Calculated properties

We ran r²SCAN+rVV10 on NaBa4TlN2 [Amm2] and found that its density is 5.37 g cm⁻³, its E_coh is 3.26 eV per atom and its density of states at the Fermi level is 0.42 per eV per atom.
When V3RhH [Pm-3m] is calculated with r²SCAN+rVV10, the average volume per atom is 11 Å^3/atom.
When antifluorite dirhodium phosphide is calculated with GGA-PBEsol, the electrical resistivity at 300 K is 4 uOhm cm.
When AlB2C [C2/m] (no spin) is calculated with r²SCAN, the ΔE_f is 0.3 eV per atom.